{"compound": "SiF₃N(CH₃)₂_ad → SiF₂N(CH₃)₂_ad + F_ad on PtSi (011) (Si-terminated, axes b < a < c)", "method": "harmonic transition-state theory on RPBE//rev-vdW-DF2", "log₁₀(k_−1/s⁻¹), reverse step, per site with θ = 1 for each reacting adsorbate, T = 300 °C": -2.1, "log10 of the probability of reaction per surface impingement from the gas at 300 °C": -13.7}
{"compound": "reaction Mo((CH3)3CN)2(N(CH3)2)2* → Mo((CH3)3CN)2(CH3NCH2)(N(CH3)2)* + H* on Si-terminated hexagonal MoSi2(10-11)", "method": "harmonic transition-state theory on RPBE//rev-vdW-DF2", "remark": "further bonds break past the saddle", "log₁₀(k_−1/s⁻¹), reverse step, per site with θ = 1 for each reacting adsorbate, T = 300 °C": -1.4, "log10 of the probability of reaction per surface impingement from the gas at 300 °C": -30.0}
{"compound": "reaction MoCp2(NH)* + H* → MoCp(NH)* + CpH* on Mo/N-terminated β-Mo2N(001)", "method": "harmonic transition-state theory on r2SCAN+rVV10//rev-vdW-DF2", "remark": "the same calculation in rev-vdW-DF2 missed its lab check on barriers; a lower path, on which other bonds change too, may exist", "log₁₀(k_−1/s⁻¹), reverse step, per site with θ = 1 for each reacting adsorbate, T = 300 °C": -7.9}
{"compound": "SiF₃CH₃* → CH₃* + SiF₃* on Mo(110)", "method": "harmonic transition-state theory on RPBE//rev-vdW-DF2", "remark": "the saddle is mainly another motion than the bond's breaking", "log₁₀(k_−1/s⁻¹), reverse step, per site with θ = 1 for each reacting adsorbate, T = 300 °C": -0.7, "log10 of the probability of reaction per surface impingement from the gas at 300 °C": -14.2}
{"compound": "reaction Rh(CO)* → Rh* + CO* on Rh(111) precovered with 9.9 AlCl per nm²", "system": "surface cell area 1.01 nm²", "method": "harmonic transition-state theory on RPBE//rev-vdW-DF2", "remark": "the layer rearranges into a higher form than its reference, and a lower one may exist; an adsorbed state may be short-lived", "log₁₀(k_−1/s⁻¹), reverse step, per site with θ = 1 for each reacting adsorbate, T = 300 °C": 12.5}
{"compound": "surface step TaBr₅* + AlI₃* → AlBrI₃* + TaBr₄* on the aluminum-terminated (110) face of Al₃Ta", "method": "harmonic transition-state theory on r2SCAN+rVV10//rev-vdW-DF2", "remark": "the same calculation in rev-vdW-DF2 missed its lab check on barriers; a bond is so stretched that an adsorbate may be little more than its pieces; further bonds break past the saddle", "log₁₀(k_−1/s⁻¹), reverse step, per site with θ = 1 for each reacting adsorbate, T = 300 °C": 1.4}
{"compound": "SiH₃CH₃* dissociation to SiH₂CH₃* + H* at the (0001) surface of ruthenium", "method": "harmonic transition-state theory on rev-vdW-DF2", "remark": "this method missed its lab check on barriers; a bond is so stretched that an adsorbate may be little more than its pieces; it probably has a faster way to split; no saddle was found on the path; a reactant or product has no intact minimum", "log₁₀(k_−1/s⁻¹), reverse step, per site with θ = 1 for each reacting adsorbate, T = 300 °C": 4.5}
{"compound": "the reaction Si3H8* → SiH3SiH2* + SiH3* on Si-terminated C54-TiSi2(111) precovered with 10.3 Cl per nm²", "system": "1.36 nm² cell", "method": "harmonic transition-state theory on r2SCAN+rVV10//rev-vdW-DF2", "remark": "the same calculation in rev-vdW-DF2 missed its lab check on clean surfaces' barriers; the surface itself rearranges; the layer rearranges into a higher form than its reference, and a lower one may exist; the layer rearranges into a lower form than its reference; the layer has a lower arrangement that the search missed; the saddle has no imaginary mode on a rigid slab; counts from the reactant's rearranged layer; the top may be too high, as its layer is in a higher form than the reactant's; may include a further rebuilding of the surface", "log₁₀(k_−1/s⁻¹), reverse step, per site with θ = 1 for each reacting adsorbate, T = 300 °C": -9.2}
{"compound": "the reaction Al(CH3)2* + TiF4* → Al(CH3)2F* + TiF3* on Al-terminated γ-TiAl(110)", "method": "harmonic transition-state theory on RPBE//rev-vdW-DF2", "remark": "may include the slab's own magnetism", "log₁₀(k_−1/s⁻¹), reverse step, per site with θ = 1 for each reacting adsorbate, T = 300 °C": 9.6}
{"compound": "SiH₂F₂* dissociation to SiH₂F* + F* at the (211) surface of iridium", "method": "harmonic transition-state theory on RPBE//rev-vdW-DF2", "remark": "a pose with a barely broken bond is lower; it probably has a faster way to split", "log₁₀(k_−1/s⁻¹), reverse step, per site with θ = 1 for each reacting adsorbate, T = 300 °C": 6.0}
{"compound": "Al/Ir-terminated IrAl(110): AlH₃(N(CH₃)₃)* -> AlH₃* + N(CH₃)₃*", "method": "harmonic transition-state theory on rev-vdW-DF2", "remark": "this method missed its lab check on barriers; a bond is so stretched that an adsorbate may be little more than its pieces; it probably has a faster way to split", "log₁₀(k_−1/s⁻¹), reverse step, per site with θ = 1 for each reacting adsorbate, T = 300 °C": 7.9}
{"compound": "SiCl₂I₂(ads) → SiCl₂I(ads) + I(ads) on TiSi(210) (Si termination, b < c < a setting)", "method": "harmonic transition-state theory on RPBE//rev-vdW-DF2", "remark": "the barrier may be too low, as DFT didn't follow the whole path; it probably has a faster way to split", "log₁₀(k_−1/s⁻¹), reverse step, per site with θ = 1 for each reacting adsorbate, T = 300 °C": 5.4, "log10 of the probability of reaction per surface impingement from the gas at 300 °C": -0.7}
{"compound": "reaction TaH2(Cp)* → TaH(Cp)* + H* on Si-terminated TaSi2(10-12)", "method": "harmonic transition-state theory on RPBE//rev-vdW-DF2", "log₁₀(k_−1/s⁻¹), reverse step, per site with θ = 1 for each reacting adsorbate, T = 300 °C": 9.7}
{"compound": "CCC* → C2* + C* on Ni/Si-terminated NiSi(111)", "method": "harmonic transition-state theory on RPBE//rev-vdW-DF2", "remark": "the surface itself rearranges; a much lower path may exist", "log₁₀(k_−1/s⁻¹), reverse step, per site with θ = 1 for each reacting adsorbate, T = 300 °C": -3.0}
{"compound": "dissociation of adsorbed Al(C₂H₅)₃ into adsorbed Al(C₂H₅)₂ and C₂H₅ on the Al-terminated Al₃Ti(110) surface", "method": "harmonic transition-state theory on r2SCAN+rVV10//rev-vdW-DF2", "remark": "the same calculation in rev-vdW-DF2 missed its lab check on barriers; it probably has a faster way to split; no saddle, as the path falls straight to the products; a reactant or product has no intact minimum; further bonds break past the saddle", "log₁₀(k_−1/s⁻¹), reverse step, per site with θ = 1 for each reacting adsorbate, T = 300 °C": 10.3}
{"compound": "Co(NO)_ads → Co_ads + NO_ads on cobalt (0001)", "method": "harmonic transition-state theory on optB88-vdW//rev-vdW-DF2", "remark": "the same calculation in rev-vdW-DF2 missed its lab check on barriers", "log₁₀(k_−1/s⁻¹), reverse step, per site with θ = 1 for each reacting adsorbate, T = 300 °C": 10.2}